Compound	Space group	System	Functional	Remark	Formation energy [eV atom⁻¹]	observed
CuBSeS	I212121	1/1 SL	rSCAN	-	-0.3	-
RuAlMo4N2	P-6m2	1/1 SL	DFT-r2SCAN	-	-0.3	-
D019 AlTi3	-	-	DFT-PBEsol	-	-0.3	formation enthalpy = -23.5 kcal/mol (298 K)
Na2Sr2ZnHgBi2	P-4m2	1 + 1 superlattice	DFT-HSE06	-	-0.6	-
YS2	Immm	-	r2SCAN-L	doubtful: it includes the strain energy of another functional's geometry	-1.9	-
Cu4MoNbTi6	Pmmm	1/1 SL	DFT-PBEsol	-	-0.1	-
La2BaO2	I4/mmm	-	DFT-HSE06	doubtful: it includes the strain energy of another functional's geometry	-2.4	-
FeNi4	I4/m	-	DFT-r2SCAN	-	-0.1	-